Computed values

crystal; space group; theory; optical reflectivity R at 450 nm [%]; optical reflectivity R at 550 nm [%]; optical reflectivity R at 633 nm [%]; optical reflectivity R at 650 nm [%]
Cu7Al; Fm-3m; r2SCAN meta-GGA; 54; 65; 77; 80
Hf2AgN; Cmcm; r2SCAN meta-GGA; 50; 55; 58; 57
MgGa2Ge; P4/mmm; r2SCAN meta-GGA; 79; 84; 85; 86
Na2RhP2; P4/mbm; r2SCAN meta-GGA; 29; 30; 27; 24
VNi9Ge2; P4/mmm; r2SCAN meta-GGA; 62; 68; 67; 68
BaRhZn3; Pm-3m; r2SCAN meta-GGA; 35; 33; 32; 32
Ni3Sn2Se2; R-3m; r2SCAN meta-GGA; 45; 49; 50; 51
Ba2PdCuBi2; P-6m2; r2SCAN+rVV10; 30; 43; 40; 40
CaAg8Ga4; I4/mmm; r2SCAN meta-GGA; 70; 74; 74; 73
HfNi2Sn2; P4/nmm; r2SCAN meta-GGA; 49; 55; 54; 55
MgTiIr2; P4/mmm; r2SCAN meta-GGA; 51; 55; 57; 56
SrMgSn; Pnma; r2SCAN meta-GGA; 55; 56; 53; 53
CsCl-type YRh; -; r2SCAN meta-GGA; 31; 43; 56; 58
VRu6Ga5; Immm; r2SCAN meta-GGA; 53; 51; 51; 51
Sr2MgPd4Sn3; P-4m2; r2SCAN meta-GGA; 43; 56; 66; 67
Sn6As5; C2/m; r2SCAN+rVV10; 70; 71; 69; 69
LaIr2Al2; P4/nmm; r2SCAN meta-GGA; 57; 52; 53; 54
TaIrSi; Pnma; r2SCAN meta-GGA; 50; 51; 55; 55
La2Pd3SnGe4; P-4m2; r2SCAN meta-GGA; 50; 52; 56; 54
Ti2GeH; I4/mcm; r2SCAN meta-GGA; 50; 52; 50; 51
Sc2GaSi; Amm2; r2SCAN meta-GGA; 43; 47; 42; 42
Ca2AuN; Cmcm; r2SCAN meta-GGA; 46; 44; 45; 45
Ir2PtZn8; Cmmm; r2SCAN meta-GGA; 52; 59; 63; 64
BaPt5Ge2; Immm; r2SCAN meta-GGA; 53; 55; 55; 55